Calculated properties

Calculations on interstitial Be next to Fe at the Ga position in GaN (charge +2, spin 5/2, about Cs symmetry, nucleus: Ga with 4 N at 1.93 to 1.95 Å, 3.2 Å from the atom with the most spin) with HSE06 hybrid DFT (remark: the isotropic part lacks core polarization) yield a smallest-magnitude principal value of the ⁶⁹Ga hyperfine tensor of 5.00 MHz, a middle principal value of A(⁶⁹Ga) by magnitude of 5.73 MHz and a largest-magnitude principal value of the ⁶⁹Ga hyperfine tensor of 9.04 MHz.
With harmonic transition-state theory on r²SCAN+rVV10//rev-vdW-DF2, we obtain for HCOOH(ad) → CHOH(ad) + O(ad) on Cp/Ru(0001) (Cp precoverage 1.9 × 10¹⁴ cm⁻²) (slab area 1.59 × 10⁻¹⁴ cm² per cell) (remark: the same calculation in rev-vdW-DF2 missed its lab check on clean surfaces' barriers; any barrier to entering the layer is left out) a log10 of the reactive sticking coefficient at 300 °C, neglecting site blocking by the layer of -2.6.
Calculations on Mg at the Si position next to Mg at the Si position in quartz (SiO<sub>2</sub>) [P3<sub>2</sub>21] (charge -1, spin 1/2, about C1 symmetry, nucleus: Si with 4 O at 1.60 to 1.61 Å, 6.6 Å from the atom with the most spin) with HSE06 hybrid DFT yield a Voronoi atomic spin population ρ of 0.000 electrons.
With r²SCAN+rVV10, we obtain for anatase TiO2 with 2 Al for Ti and 1 O vacancy in 32 formula units (lowest arrangement found, stress-free, space group C2/m) (remark: not checked against measurements) an Al effective coordination number of 4.9, a Δr<sub>max</sub>(Al) from the ideal site of 0.34 Å and a Δr<sub>max</sub>(O) from the ideal site of 1.22 Å.